First-principles data

WAlO4 (C2/m, #12), iron atom occupying an aluminum lattice site, 1-in-8 replacement
functional: PBEsol+U
total spin magnetic moment of the cell: 3 μB
highest spin moment of any atom: 3.389 μB